Calculated properties

crystal	system	theory	remark	core-level Al 2p3/2 binding energy (from the vacuum level of the adsorbate-free surface, calibrated to one measured line) [eV]
α-Al₂O₃ with a hydroxylated (0001) facet carrying terminal OH at 5.1 nm⁻² and bridged OH at 5.1 nm⁻²	surface Al atom (bonded to 3 O, and to Cl of the adsorbate; 1.7 Å below the adsorbate-free surface's top heavy atom) beside reacted SiH2Cl2 (split into ClH3OSi (with OH from the slab, with no bond to the surface) and Cl (on Al)), adsorbed at an areal density of 0.73/nm²	HSE06 ΔSCF on r2SCAN+rVV10 geometries	its lab check passed, but had no case like this; its calibration, in a metal, may not carry over; other products may be lower	79.84